First-principles data

DFT (r2SCAN) predicts that hexagonal diamond tin (nonmagnetic calculation) has a density ρ of 5.57 g/cc, an E_coh of 3.24 eV atom⁻¹ and a N(EF) of 0.02 per eV per atom. Measurements on Sn (I41/amd) find a cohesive energy of 3.13 eV per atom. Measurements on Sn (β (white, body-centred tetragonal), I41/amd) find a density of 7.29 g/cm³.